DFT results

[HSE06-D3(BJ)//r²SCAN+rVV10] amorphous TiO2 surface bearing 4.1 OH groups per nm², reaction O-H* + Ru(tmm)(CO)3 → O-Ru(CO)3(tmm·H)* (Ru(tmm)(CO)3 = tricarbonyl(trimethylenemethane)ruthenium) at a full inhibitor layer of pyridine (bound by pyridine + H* → C5H6N*; 1.4 per nm²), 1.46 nm² cell (remark: not checked against measurements; one patch of a glass that a learned potential made; the reference layer relaxed to a lower form): ΔE, separated reactants → adsorbed products = -0.43 eV
[r²SCAN-D4//ωB97X-D3(BJ)] reactant complex of the gas-phase reaction Si(CH3)3(N(CH3)2) + HOSiH2OSiH2OH → Si(CH3)3(OSiH2OSiH2OH) + HN(CH3)2, singlet; second reactant: a molecular model of a pair of neighbouring silanols; surface modeled: silica (remark: not checked against measurements): ΔH(298 K) relative to separated reactants = -53.0 kJ/mol
[r²SCAN+rVV10] amorphous HfO2 surface bearing 6.7 OH groups per nm², reaction [C4H9S]* + Hf(MeCp)2Me(OMe) → Me* + [C4H9S]Hf(MeCp)2(OMe) (Hf(MeCp)2Me(OMe) = methoxo(methyl)bis(methylcyclopentadienyl)hafnium) at a full inhibitor layer of butanethiol (bound by BuSH + OH* → C4H9S* + H2O; 3.3 per nm²), 1.19 nm² cell (remark: one patch of a glass that a learned potential made): partial charge of the reacting S atom at the transition state from Bader analysis = -0.62 e, partial charge of the reacting C atom at the transition state from Bader analysis = -0.50 e
[DFT-r2SCAN] interstitial O in a non-crystalline In-Ga-Zn mixed oxide (In:Ga:Zn = 3:1:2 by moles of metal) (remark: a learned potential made the glass; not checked against measurements, and a related check on crystals missed): σ of ε(0/-2) over sites = 0.14 eV, standard deviation over sites of the (0/-2) transition level above the valence band maximum = 0.13 eV
[DFT-HSE06] GaAuCa [#62], r2SCAN structure, axes b < a < c: product of bulk resistivity and electron mean free path for current along a, with constant mean free path = 29.6 ×10⁻¹⁶ Ω m², product of bulk resistivity and electron mean free path for current along b, with constant mean free path = 16.4 ×10⁻¹⁶ Ω m², c-axis ρ₀λ figure of merit in the constant-mean-free-path approximation = 15.3 ×10⁻¹⁶ Ω m², product of bulk resistivity and electron mean free path ρ_0λ (constant λ, conductivity averaged over directions) = 18.7 ×10⁻¹⁶ Ω m²
[transition-state theory on r²SCAN+rVV10] amorphous SiO2 surface bearing 4.1 OH groups per nm², reaction [C2H3O2]* + HfI4 → I* + [C2H3O2]HfI3 at a full inhibitor layer of acetic acid (bound by AcOH + OH* → C2H3O2* + H2O; 3.4 per nm²), less one molecule per cell,, 1.45 nm² cell, gas at 10 Pa (remark: not checked against measurements; one patch of a glass that a learned potential made; the slab has a lower form; with estimated vibrations): log₁₀ of the Arrhenius prefactor for the surface reaction starting from the adsorbed state, in s⁻¹, at 250 °C = 13.1, log10 k_fwd (k_fwd in s⁻¹, adsorbed reactant) at 250 °C = -4.0
[r²SCAN+rVV10] amorphous HfF4, ligand transfer F* + HCl → Cl* + HF, which hands Cl to a top Hf atom (originally bonded to 6 F), 1.39 nm² cell (remark: one site of one small amorphous model): ZPE correction to E_a (from the adsorbed state) = -0.05 eV, ZPE correction to E_TS (referenced to separated reactants) = 0.02 eV, zero-point energy correction to the pre-reaction adsorption energy = 0.07 eV, change in zero-point energy from the separated reactants to the separated products = 0.05 eV
[r²SCAN+rVV10] WCl5 on Ru(0001) with every fcc hollow filled by H, coverage 0.99 per nm², intact (remark: not checked against measurements): adsorption energy, defined as E(adsorbate/surface) − E(surface) − E(free adsorbate) = -0.61 eV